| Crystal | Symmetry | System | Theory | Lowest Γ-point phonon frequency excluding acoustic modes (imaginary reported as negative) [1/cm] |
|---|---|---|---|---|
| Li2CsSb | Fm-3m | - | MACE-MPA-0 (machine-learned potential) | 77.93 |
| ordered GaAs0.5Sb0.5 | P3m1 | - | PET-MAD-S 1.6 (machine-learned potential) | 56.77 |
| CuAu-ordered In0.5Ga0.5P | - | - | DFT-PBE | 79.84 |
| C11b AlCr2 | I4/mmm | uniaxial ε_[110] = +2%, ε_⊥ = 0 | DFT-PBE | 201.8 |
| GaS | - | sheet, on the lattice of GaSe | DFT-PBEsol | 62.21 |
| Pt3Co3Mo2 | Pmmm | - | MACE-MPA-0 (machine-learned potential) | 81.24 |
| CdSnCs2Cl6 | P4/mmm | at the lattice parameters of Cs2SnGeCl6 | DFT-PBEsol | 30.65 |
| Ru2LaKO6 | Amm2 | (001)-plane biaxial strain: +1.2% | DFT-PBEsol | 106.5 |